DFT results

1. (100)-oriented monoclinic Ir3Cu4Al3 surface [#10], 22.5 Å film: vdW-DF-C09 (remark: doubtful: the cells may differ in a second way, such as a distortion that only some of them made, so their differences needn't come from the stated change) density of states within about 0.2 eV of the Fermi energy 0.450 states/eV per atom
2. rhombohedral Ca4S3 [#166]: LDA density of states within about 0.2 eV of the Fermi energy 0.247 states/eV per atom
3. Ta3W4 [I4/mmm]: r2SCAN density of states within about 0.2 eV of the Fermi energy 0.517 states/eV per atom
4. orthorhombic Hf2Nb2CN2 [#44]: r2SCAN density of states within about 0.2 eV of the Fermi energy 0.343 states/eV per atom